{"compound": "tetragonal Y₃Fe₂Zn", "space_group": "P4/mmm", "method": "TASK", "near-Fermi-level density of states (DOS, window half-width ≈ 0.2 eV) [states/eV per atom]": 1.290, "spin polarisation near the Fermi level [%]": -51.16, "largest local magnetic moment (spin contribution) [μB]": 2.693}
{"compound": "rhombohedral MoRu₄Co", "space_group": "R3", "system": "biaxial ε_∥ = -0.8%, (0001) plane", "method": "r2SCAN+rVV10", "near-Fermi-level density of states (DOS, window half-width ≈ 0.2 eV) [states/eV per atom]": 1.159, "elastic strain energy [meV per atom]": 3.286, "mean in-plane normal stress in the tension-positive convention [GPa]": -5.119}
{"compound": "rutile NbO₂", "space_group": "P4₂/mnm", "system": "at 2.5 gigapascals", "method": "DFT-PBEsol", "near-Fermi-level density of states (DOS, window half-width ≈ 0.2 eV) [states/eV per atom]": 0.490}
{"compound": "rhombohedral GaSnO₂", "space_group": "R3̄m", "method": "rSCAN", "near-Fermi-level density of states (DOS, window half-width ≈ 0.2 eV) [states/eV per atom]": 0.094}
{"compound": "orthorhombic SbAlNP", "space_group": "P222₁", "system": "in the unit cell of GaAlNP", "method": "DFT (LDA)", "near-Fermi-level density of states (DOS, window half-width ≈ 0.2 eV) [states/eV per atom]": 0.164}
{"compound": "trigonal TaTi₂SiC₄", "space_group": "P3m1", "method": "DFT-HSE06", "near-Fermi-level density of states (DOS, window half-width ≈ 0.2 eV) [states/eV per atom]": 0.204, "Hill shear modulus [GPa]": 71.20, "Young's modulus (Voigt–Reuss–Hill average) [GPa]": 190.7, "single-crystal elastic constant C11 [GPa]": 323.9, "single-crystal elastic constant C12 [GPa]": 135.3, "single-crystal elastic constant C13 [GPa]": 136.7}
{"compound": "orthorhombic MgCuZn", "space_group": "Imma", "method": "DFT-r2SCAN", "near-Fermi-level density of states (DOS, window half-width ≈ 0.2 eV) [states/eV per atom]": 0.236, "intraband plasma frequency ω_p (isotropic average) [eV]": 6.518, "ρ_0λ averaged over transport directions [10⁻¹⁶ Ω m²]": 12.28}
{"compound": "tetragonal Pt₂Cu", "space_group": "I4/mmm", "method": "DFT-r2SCAN", "near-Fermi-level density of states (DOS, window half-width ≈ 0.2 eV) [states/eV per atom]": 1.168, "⟨v_F⟩ [10⁵ m/s]": 3.644, "intraband plasma frequency ω_p (isotropic average) [eV]": 6.778, "ab-plane unscreened plasma frequency [eV]": 7.309, "intraband plasma energy for polarisation parallel to the c axis [eV]": 5.567, "ρ_0λ averaged over transport directions [10⁻¹⁶ Ω m²]": 5.936}
{"compound": "hexagonal NiB₂", "space_group": "P6₃/mmc", "method": "OFR2", "near-Fermi-level density of states (DOS, window half-width ≈ 0.2 eV) [states/eV per atom]": 0.422}
{"compound": "orthorhombic Sr₃PdAs₄", "space_group": "Immm", "method": "SCAN", "near-Fermi-level density of states (DOS, window half-width ≈ 0.2 eV) [states/eV per atom]": 0.235}
{"compound": "tetragonal AgCu₂AuSn₂", "space_group": "I4mm", "system": "under +5.4% shear between [110] and [001]", "method": "DFT-r2SCAN", "near-Fermi-level density of states (DOS, window half-width ≈ 0.2 eV) [states/eV per atom]": 0.300, "elastic strain energy [meV per atom]": 3.066, "shear component of the stress tensor [GPa]": 0.898}
{"compound": "LuNi4Ga", "space_group": "F-43m", "method": "optB88-vdW", "near-Fermi-level density of states (DOS, window half-width ≈ 0.2 eV) [states/eV per atom]": 0.745}
{"compound": "ZrPt2Ag", "space_group": "I4/mmm", "method": "DFT-PBEsol", "near-Fermi-level density of states (DOS, window half-width ≈ 0.2 eV) [states/eV per atom]": 0.362, "⟨v_F⟩ [10⁵ m/s]": 5.709, "Hill shear modulus [GPa]": 84.98, "Young's modulus (Voigt–Reuss–Hill average) [GPa]": 224.2, "single-crystal elastic constant C11 [GPa]": 271.1, "single-crystal elastic constant C12 [GPa]": 162.6}
{"compound": "D022 TaAl₃", "space_group": "I4/mmm", "system": "biaxial ε_∥ = +2%, (001) plane", "method": "BEEF-vdW", "near-Fermi-level density of states (DOS, window half-width ≈ 0.2 eV) [states/eV per atom]": 0.181, "⟨v_F⟩ [10⁵ m/s]": 3.068, "elastic strain energy [meV per atom]": 12.08, "mean in-plane normal stress in the tension-positive convention [GPa]": 5.884}
{"compound": "orthorhombic ScHf₄Ti", "space_group": "Amm2", "system": "(100) plane strained biaxially by +2.4%, remaining dimensions unchanged", "method": "DFT-PBEsol", "near-Fermi-level density of states (DOS, window half-width ≈ 0.2 eV) [states/eV per atom]": 0.775, "elastic strain energy [meV per atom]": 17.10, "mean in-plane normal stress in the tension-positive convention [GPa]": 5.181}
{"compound": "Mg4Zn3Ga", "space_group": "P4/mmm", "method": "DFT-PBEsol", "near-Fermi-level density of states (DOS, window half-width ≈ 0.2 eV) [states/eV per atom]": 0.329, "single-crystal elastic constant C11 [GPa]": 53.35, "single-crystal elastic constant C12 [GPa]": 44.31, "single-crystal elastic constant C13 [GPa]": 61.96, "single-crystal elastic constant C33 [GPa]": 39.54, "single-crystal elastic constant C44 [GPa]": 34.46}
{"compound": "YCuMnGe2", "space_group": "I-4m2", "system": "+1.5% uniaxial strain along [110]", "method": "DFT-HSE06", "near-Fermi-level density of states (DOS, window half-width ≈ 0.2 eV) [states/eV per atom]": 0.308, "spin polarisation near the Fermi level [%]": -45.68, "largest local magnetic moment (spin contribution) [μB]": 4.080, "elastic strain energy [meV per atom]": 1.572, "uniaxial stress (tension positive) [GPa]": 1.853}
{"compound": "VCu", "space_group": "Pm-3m", "method": "DFT-r2SCAN", "near-Fermi-level density of states (DOS, window half-width ≈ 0.2 eV) [states/eV per atom]": 0.769, "⟨v_F⟩ [10⁵ m/s]": 2.179}
{"compound": "trigonal Cu₃In₂", "space_group": "P3̄m1", "system": "in the unit cell of Ag₃In₂", "method": "DFT-HSE06", "near-Fermi-level density of states (DOS, window half-width ≈ 0.2 eV) [states/eV per atom]": 0.258}
{"compound": "BaZnGa3", "space_group": "I4mm", "method": "DFT (LDA)", "near-Fermi-level density of states (DOS, window half-width ≈ 0.2 eV) [states/eV per atom]": 0.375}
{"compound": "rhombohedral LaNiCu₂", "space_group": "R3m", "method": "vdW-DF-cx", "near-Fermi-level density of states (DOS, window half-width ≈ 0.2 eV) [states/eV per atom]": 0.528, "⟨v_F⟩ [10⁵ m/s]": 3.680}
{"compound": "orthorhombic TaTiSi", "space_group": "Fmmm", "method": "r2SCAN+SOC", "near-Fermi-level density of states (DOS, window half-width ≈ 0.2 eV) [states/eV per atom]": 0.622}
{"compound": "SrCaRu2Ge2", "space_group": "P4mm", "method": "DFT-PBEsol", "near-Fermi-level density of states (DOS, window half-width ≈ 0.2 eV) [states/eV per atom]": 0.379, "Hill shear modulus [GPa]": 36.35, "Young's modulus (Voigt–Reuss–Hill average) [GPa]": 89.81, "single-crystal elastic constant C11 [GPa]": 145.0, "single-crystal elastic constant C12 [GPa]": 44.03, "single-crystal elastic constant C13 [GPa]": 33.54}
{"compound": "Ta2V2WMo", "space_group": "P4mm", "method": "DFT (LDA)", "near-Fermi-level density of states (DOS, window half-width ≈ 0.2 eV) [states/eV per atom]": 1.010}
{"compound": "orthorhombic TiNb₂", "space_group": "Cmcm", "method": "DFT (LDA)", "near-Fermi-level density of states (DOS, window half-width ≈ 0.2 eV) [states/eV per atom]": 1.507}
{"compound": "cubic Ti₃Ru", "space_group": "Fm3̄m", "method": "BEEF-vdW", "near-Fermi-level density of states (DOS, window half-width ≈ 0.2 eV) [states/eV per atom]": 1.266, "⟨v_F⟩ [10⁵ m/s]": 2.961, "spin polarisation near the Fermi level [%]": -15.80, "largest local magnetic moment (spin contribution) [μB]": 1.061, "intraband plasma frequency ω_p (isotropic average) [eV]": 5.050, "ρ_0λ averaged over transport directions [10⁻¹⁶ Ω m²]": 8.477}
{"compound": "tetragonal MoRu₃Si₂", "space_group": "P4/mmm", "method": "DFT (LDA)", "near-Fermi-level density of states (DOS, window half-width ≈ 0.2 eV) [states/eV per atom]": 0.409}
{"compound": "TiSnS2Se2", "space_group": "Pm", "system": "at 2 GPa", "method": "r2SCAN+D3(BJ)", "near-Fermi-level density of states (DOS, window half-width ≈ 0.2 eV) [states/eV per atom]": 0.203}
{"compound": "orthorhombic WAlS₄", "space_group": "Cmmm", "method": "DFT-PBEsol", "near-Fermi-level density of states (DOS, window half-width ≈ 0.2 eV) [states/eV per atom]": 0.599}
{"compound": "tetragonal ScSnTe", "space_group": "P4/nmm", "system": "at 4 gigapascals", "method": "DFT-PBEsol", "near-Fermi-level density of states (DOS, window half-width ≈ 0.2 eV) [states/eV per atom]": 0.480}
{"compound": "orthorhombic YNiB₂", "space_group": "Amm2", "system": "in the unit cell of YNiC₂", "method": "LAK", "near-Fermi-level density of states (DOS, window half-width ≈ 0.2 eV) [states/eV per atom]": 0.599, "⟨v_F⟩ [10⁵ m/s]": 2.743}
{"compound": "Ta4ZnPd5", "space_group": "Cmmm", "method": "DFT (LDA)", "near-Fermi-level density of states (DOS, window half-width ≈ 0.2 eV) [states/eV per atom]": 0.796}